First-principles data

Tm2ZrN3 in P-3m1 was studied in r2SCAN meta-GGA, where its formation energy from the elements equals -2.10 eV atom⁻¹.
Within DD-RSH-CAM with spin-orbit coupling, Ba2CaH6 in Fm-3m is found to have a theoretical minimum direct energy gap less the fundamental gap with the dielectric-dependent range-separated hybrid DD-RSH-CAM of 0.06 eV.
Within HSEsol, Sn2Ge9Si2 in P2221 is found to have a formation energy from the elements of 0.05 eV atom⁻¹.
The (11-2) surface of LaYCoAlO6 in P21 (no spin) was studied in r2SCAN meta-GGA, where its surface energy γ equals 1.60 J m-2.